formula  space group  case  method  remark  result
gas-phase electron-impact dissociative ionization C$_2$HF$_3$ + e⁻ → H⁺ + C$_2$F$_3$ + 2e⁻  -  parent molecule: trifluoroethylene  PBE0-D3(BJ)//ωB97X-D3(BJ)  -  E$_{th}$ (thermochemical, 0 K) 18.49 eV
a-Ga-Zn-O (cation ratio Ga:Zn = 1:2)  -  O atom (neighbours Ga at 1.85 Å (which has 4 O), Zn at 1.94 Å (4 O), Zn at 2.08 Å (4 O), Zn at 2.24 Å (4 O); 2.65 Å from the defect) at interstitial H (charge -1; as H on metal; nearest metals Zn at 1.6 Å, Zn at 1.7 Å, Zn at 2.9 Å, Ga at 3.0 Å and Zn at 3.2 Å)  HSE06 ΔSCF on r2SCAN geometries  not checked against measurements; a learned potential made the glass; usually not the lowest form at this charge; without the cell's charged background, about 0.2 eV higher per unit of positive charge  XPS chemical shift ΔE$_b$ of the O 1s level relative to its mean in the defect-free film -0.04 eV
Si(111):H with a single H on every topmost Si atom  -  surface Si atom (bonded to H and 3 Si; 0.9 Å below the adsorbate-free surface's top heavy atom) beside intact adsorbed RuO4, coverage 0.87 per nm²  r2SCAN ΔSCF on r2SCAN+rVV10 geometries  its lab check passed, but had no case like this; at best metastable, as a reacted form is lower; a bond of the surface opens  E$_B$(Si 2p3/2) (adsorbate-free surface E$_{vac}$ = 0, calibrated to one experimental line) 104.18 eV; Si 2p3/2 core-level shift with respect to the substrate line 0.19 eV; ΔBE_initial(Si 2p3/2) vs. substrate peak 0.07 eV; Si 2p3/2 XPS shift due to final-state effects, measured from the substrate's own peak 0.12 eV
bare C54-TiSi2(001)  -  reaction MoCl5 → MoCl4* + Cl* at a full inhibitor layer of trimethoxy(propyl)silane (bound by Si(nPr)(OMe)3 → SiC5H13O2* + CH3O*; 1.3 per nm²), 1.57 nm² cell, gas at 10 Pa  transition-state theory on rev-vdW-DF2//r2SCAN+rVV10  not checked against measurements; an unconfirmed saddle; its electronic state is in doubt; other bonds change too; the inhibitors move aside, over an unknown barrier; the slab has a lower form; with estimated vibrations  log k (base 10, k in s⁻¹) for the surface reaction from the adsorbed state at 400 °C 12.3
bare Mo(110) surface  -  reaction MoO2Cl2 → MoO2Cl* + Cl* at a full inhibitor layer of trichloro(propyl)silane (bound by Si(nPr)Cl3 → SiC3H7* + 3 Cl*; 2.0 per nm²), less one molecule per cell,, 1.54 nm² cell, gas at 10 Pa  transition-state theory on optB88-vdW//r2SCAN+rVV10  not checked against measurements; an unconfirmed saddle; the inhibitors move aside, over an unknown barrier; the reference layer relaxed to a lower form; with estimated vibrations  E$_a$(from adsorbed state, 400 °C) in the Arrhenius rate law 0.08 eV; log k (base 10, k in s⁻¹) for the surface reaction from the adsorbed state at 400 °C 12.6; log10 of the rate constant of the reverse reaction in s⁻¹ at 400 °C 10.5; log10 of forward reaction events per site per second at 400 °C, disregarding the reverse reaction 4.2
reaction iPr-dad* → 2 CH3CH(CH3)NCH* on Si-terminated CoSi2(111)  -  iPr-dad: 1,4-diisopropyl-1,4-diazabutadiene  rev-vdW-DF2  -  C–C separation in the transition state of the bond undergoing scission 1.95 angstrom; magnitude of the TS imaginary frequency with the slab atoms held fixed 339 1/cm; net atomic Bader charges summed over the adsorbate in the transition state -1.92 e; zero-point energy contribution to the forward activation barrier -0.11 eV
pristine NiAl (110) facet  -  C atom (in CO; bonded to O, and to Ni of the surface) of reacted Mo(CO)6 (split into C5MoO5 (on Al and Ni) and CO (on Ni)), coverage 1.08 per nm²  r2SCAN on r2SCAN+rVV10 geometries  other products may be lower  atoms-in-molecules (AIM) charge on C in the ground state 0.88 e; final-state partial charge on C from Bader analysis, including the charge of the core hole 0.20 e; adsorbate Bader electron gain in the core-hole state (overstates charge transfer) 1.11
an isolated pair of neutral Be and Xe atoms  -  lowest electronic state found, classical scattering by the repulsive part of the potential, by centre-of-mass energy  scalar-relativistic PBE0  not checked against measurements  MTCS at 100 eV 2.91 Å²; MTCS at 300 eV 1.48 Å²; MTCS at 1000 eV 0.639 Å²; MTCS at 3000 eV 0.259 Å²
hydrogen interstitial defect in amorphous In-Ga-Zn oxide of metal composition In:Ga:Zn = 1:4:1  -  -  DFT (r2SCAN)  a learned potential made the glass; not checked against measurements; leaves out levels buried in the valence band; some of its traps are shallow in r2SCAN, and may ionise in a larger cell  standard deviation over sites of the filled Kohn-Sham defect level (charge -1, as a hydroxyl beside two trapped electrons) 0.32 eV
HfO$_2$ in the polar orthorhombic Pca2_1 structure with Gd replacing 3.12% and Sc replacing 3.12% of the cations, charge-balanced by vacancies on 1.56% of the O sites  -  stress-free, one quasi-random Hf30GdScO63 cell, uniform polarization reversal through the tetragonal structure  DFT (LDA)  not checked against measurements  barrier height for polarization switching 58.8 meV per formula unit; energy offset of the reversed-polarization state from the starting state, without dopant migration 10.3 meV per formula unit; P$_s$ along c (ΔP/2) 52.5 μC cm⁻²
gas-phase formation of MoO(C$_2$H$_5$)Cl$_3$ and Zn(C$_2$H$_5$)Cl from MoOCl$_4$ and Zn(C$_2$H$_5$)$_2$ via ligand exchange  -  -  r2SCAN-D4//ωB97X-D3(BJ) (ωB97X-V for some structures)  not checked against measurements  enthalpic barrier at 298 K from infinitely separated reactants along the singlet reaction path -31.2 kJ/mol
bare Cu(111) surface  -  band of the twist of CH2 bonded to C and S (mixed with the rock of CH3 bonded to C; the lower in wavenumber of 2 such; one mode per cell) at the reacting site after the step EtSH → SEt* + H* (EtSH dissociates at a bond to H), 0.9 nm² cell  r2SCAN+rVV10  the product may have lower forms  weight of the assigned motion in the band 45 %
fluorinated α-Al2O3(0001), with 15.3 F per nm²  -  ligand transfer F* + Zn(CH3)2 → CH3* + ZnF(CH3), which hands CH3 to a top Al atom (originally bonded to 3 O and 3 F), 1.37 nm² cell  ωB97M-V//r2SCAN+rVV10  not checked against measurements  E$_{ads}$ before reaction (negative = bound) -0.30 eV; net reaction energy including product desorption, relative to the separated reactants, for the lowest-energy surface form found 1.80 eV
Ru(0001)-(2×2) with 0.25 ML of O in hcp sites  -  surface O atom (bonded to 3 Ru, and to Al of the adsorbate; 0.1 Å above the adsorbate-free surface's top heavy atom) beside intact adsorbed Al(NMe2)3, coverage 0.99 per nm²  PBEsol ΔSCF on r2SCAN+rVV10 geometries  its lab check passed, but had no case like this  O 1s core-level binding energy (CLBE, Fermi-level reference, aligned to one measured peak) 531.11 eV
isolated neutral Ar–Cs atom pair  -  lowest electronic state found, positive if the Cs end is positive  scalar-relativistic r2SCAN  -  dipole moment μ at an interatomic distance of 0.25 Å 2.48 D; dipole moment μ at an interatomic distance of 0.3 Å 0.85 D; dipole moment μ at an interatomic distance of 0.35 Å 1.04 D; dipole moment μ at an interatomic distance of 0.4 Å -2.44 D; dipole moment μ at an interatomic distance of 0.45 Å -4.96 D; dipole moment μ at an interatomic distance of 0.5 Å -4.86 D
bare AlN(10-10)  -  Si atom (in Cl3Si; bonded to 3 Cl, and to N of the surface) of reacted SiCl4 (split into Cl3Si (on Al and N) and Cl (on Al)), coverage 1.08 per nm²  PBEsol ΔSCF on r2SCAN+rVV10 geometries  its lab check passed, but had no case like this; other products may be lower  E$_B$(Si 2p3/2) (adsorbate-free surface E$_{vac}$ = 0, calibrated to one experimental line) 108.09 eV
polar Pca2₁ phase of Hf$_{0.5}$Zr$_{0.5}$O$_2$ with 6.25 cat.% La and compensating vacancies on 1.56% of O sites  -  (001) film at +1% biaxial strain, one quasi-random Hf15Zr15La2O63 cell, uniform polarization reversal through the tetragonal structure  DFT (LDA)  the same calculation in r2SCAN+rVV10 missed its lab check; the tetragonal structure is no minimum here, so the path may pass by others; real films switch at far lower fields  forward intrinsic coercive field (maximum-slope estimate from the switching path) 10.3 MV/cm; homogeneous-switching coercive field from the path's steepest slope, backward 6.4 MV/cm
ZnEt2 adsorbed on bare amorphous InGaZnO4  -  coverage 0.86 per nm², intact  RPBE-D3//r2SCAN+rVV10  not checked against measurements; one small patch, and a learned potential made the glass; at best metastable, as a reacted form is lower in r2SCAN+rVV10  E$_{ads}$ (negative for stable adsorption) -1.34 eV
β-Si3N4  P63/m  B on Si's site next to a vacancy of N, charge -1, spin 1/2, on the N site with 3 Si at a mean 1.73 Å, about Cs symmetry, nucleus: N with 3 Si at 1.73 to 1.74 Å, 4.3 Å from the atom with the most spin, mean of 2 alike  hybrid DFT (HSE06)  this charge is never the stable one  ¹⁴N principal hyperfine coupling constant (smallest in magnitude) 3.89 MHz; nitrogen-14 hyperfine interaction tensor eigenvalue with the middle absolute value 3.96 MHz; A(¹⁴N) principal value (largest in magnitude) 4.47 MHz; core-polarization correction to the ¹⁴N Fermi-contact hyperfine coupling -0.02 MHz
one Cr atom on a perfect GaSe monolayer without a substrate  -  -  HSE06+rVV10 on r2SCAN+rVV10 geometries  not checked against measurements; a trap on the path costs more to leave  energy barrier for passing through the monolayer from the landing site 0.75 eV
Al$_3$Sc  Pm$\bar{3}$m, No. 221  freestanding 3.07-nm-thick (111)-oriented thin film, 13 atomic layers, with 3.5 N atoms/nm² adsorbed in an ordered layer on the top face  DFT (r2SCAN)  this method missed its lab check on elements' work functions  electron work function W, mean of the top and bottom sides 4.55 eV
non-crystalline In–Ga–Zn oxide with [In]:[Ga]:[Zn] = 1:3:2  -  Ga atom (with a share of the trapped electrons; neighbours O at 1.85, 2.01 and 2.08 Å; nearest metal Zn at 2.57 Å; 1.59 Å from the defect) at an O vacancy holding one H (charge -1; as H on metal; the missing O was bonded to 1 In, 1 Ga and 1 Zn; nearest metals Zn at 1.5 Å, Ga at 1.6 Å, In at 2.4 Å, Ga at 3.1 Å and Zn at 3.3 Å)  LAK ΔSCF on r2SCAN geometries  not checked against measurements; a learned potential made the glass; the structure isn't a minimum in HSE06; metals trap two of the electrons, and in HSE06 such forms are almost never as stable as charge +1; without the cell's charged background, about 0.2 eV higher per unit of positive charge  XPS chemical shift ΔE$_b$ of the Ga 2p level relative to its mean in the defect-free film -0.49 eV
LuSi  Cmcm  Lu-Si divacancy  RPBE  the same calculation in r2SCAN missed its lab check on diffusion in compounds  c-axis migration barrier 1.24 eV; defect formation energy plus migration barrier along the c axis, stoichiometric crystal at 300 °C 4.28 eV
amorphous SiO2 with 4.1 OH per nm²  -  reaction O-H* + Hf(NMe2)4 → O-Hf(NMe2)3* + HNMe2 (Hf(NMe2)4 = tetrakis(dimethylamido)hafnium) at a full inhibitor layer of butylphosphonic acid (bound by BuPO3H2 + OH* → PC4H10O3* + H2O; 3.4 per nm²), 1.45 nm² cell  optB88-vdW//r2SCAN+rVV10  not checked against measurements; from a constrained structure, not a true saddle; one patch of a glass that a learned potential made; the slab has a lower form  apparent barrier (transition state vs. separated reactants) 3.64 eV; reaction barrier from the adsorbed state 4.75 eV